[r2SCAN+rVV10] α-cristobalite SiO2(101) surface with 4.9 single silanol groups per nm², band of the O-H stretch of OH bonded to B and Hf (mixed with the O-H stretch of weakly hydrogen-bonded OH bonded to Si; one mode per cell) at the reacting site after the step B-O-H* + HfCl4 → B-O-HfCl3* + HCl (earlier: BCl3 binds at O-H and loses Cl as HCl, then H2O replaces the grafted group's Cl with OH, releasing HCl (twice)), 1.6 nm² per periodic cell (remark: not checked against measurements; the product may have lower forms): infrared intensity (per cell, field normal to the surface) = 24 km/mol